First-principles data

Q: What does DFT-r2SCAN give for Hf5In3P (P63/mcm, #193)?
A: The electrons per atom (filled shells, Hf 5d) is 3.1, the band centre from the Fermi level (filled shells, Hf 5d) is -2.03 eV, the electrons per atom (filled shells, In 5s) is 1.1, the band centre from the Fermi level (filled shells, In 5s) is -6.06 eV, the electrons per atom (filled shells, In 5p) is 2.5 and the band centre from the Fermi level (filled shells, In 5p) is -2.35 eV.

Task: estimate the r2SCAN+rVV10 result for Cs2GeOSeS (C2/m, #12).
Answer: electrons per atom (filled shells, O 2p) 5.0, band centre from the valence band top (filled shells, O 2p) -3.25 eV, electrons per atom (filled shells, Se 4p) 4.9, band centre from the valence band top (filled shells, Se 4p) -0.88 eV, electrons per atom (filled shells, S 3p) 4.9 and band centre from the valence band top (filled shells, S 3p) -1.13 eV